Fe12Co3Ni (Pm-3m); DFT (PBEsol); mixing energy relative to Fe3Co and Fe3Ni in the Fm-3m structure: -2.436 meV per atom; G_H: 103.5 GPa; polycrystalline Young's modulus (Hill): 267.4 GPa; highest zone-center phonon frequency of the computed cell: 323.2 cm-1; ν_VRH: 0.292; longitudinal acoustic velocity (polycrystalline average): 6.426 km/s
AgRhSnS4 (Imma), neutral S-on-Rh antisite, 28-atom cell, from the pure elements; r2SCAN meta-GGA; E_form: 4.3 eV
Mo2Re2S7Se (Pm), neutral missing Mo atom (VMo) (next to 5 S and 1 Se), 24-site supercell; HSE06+D3(BJ); electronic density of states near the Fermi level (within about 0.4 eV): 0.313 states/eV per atom
Fr5PtPoO2 (P4/mmm); r2SCAN meta-GGA (remark: doubtful: the average over energy may be far from the value at the Fermi level itself, and can even change the other way); electronic density of states near the Fermi level (within about 0.4 eV): 0.586 states/eV per atom
Ni8Sn2Sb(001) (Immm), 10.9 Å thick; HSE06 hybrid DFT (remark: doubtful: it includes the strain energy of another functional's geometry); surface formation energy: 1.8 J m-2
antifluorite Mg2C(111), 12.5 Å thick; WC (remark: doubtful: it includes the strain energy of another functional's geometry); surface formation energy: 0.9 J m-2
LiC2HO2 (P-1), (010) surface, 9.4 Å film; HSE06 hybrid DFT; VBM depth below vacuum: 7.3 eV
Cu2Al, (10-10) film, about 11 Å thick ({211} on the underlying cubic axes), with In for the outermost Al; DFT (PBEsol); electronic density of states near the Fermi level (within about 0.2 eV): 0.315 states/eV per atom